Computed values

crystal  symmetry  system  functional  magnetic moment per atom [Bohr magnetons per atom]
HfTiVTe₆  P3m1  on the lattice of HfZrVTe6  optB88-vdW  0.14
RuCo₃Si₄  R3  +1.5% biaxial strain in the (10-10) plane  GGA-PBEsol  0.11
Ba₃FeN₃  P6₃/m  -3% biaxial strain in the (0001) plane  GGA-PBEsol  0.00
MnZn₄S₅  P3m1  -1.6% biaxial strain in the (11-20) plane  GGA-PBE  0.50
vanadium dioxide  I4₁/a  on the lattice of NbO2  GGA-PBEsol  0.33
Y₃FeAu₄Cd  R3̄  -  GGA-PBE  0.34
FeCoB2  Amm2  -  DFT-LDA  0.18
CoMnV₂O₇  C2  +3% uniaxial strain along [010]  GGA-PBEsol  0.72
MnPdPt2O6  Cmmm  -  r²SCAN  0.00
MnFeNi  Cm  -1.5% uniaxial strain along [010]  GGA-PBE  0.00
RbK₂CrF₇  P4/mbm  -  r²SCAN  0.18
WVO₄  P2/m  +1.5% uniaxial strain along [001]  RPBE  0.00